DFT results

compound; space group; functional; cell volume per atom [Å3/atom]
monoclinic Ir2BiSbP2; P21; PBEsol; 19.0